Calculated properties

r2SCAN predicts that 193Ir Mössbauer spectroscopy of trigonal Al3Ir2 (space group P-3m1) has a quadrupole splitting (Ir) of -0.30 mm/s, a field gradient Vzz (Ir) of -1.91 ×10²¹ V/m² and a field gradient's asymmetry (Ir) of 0.00.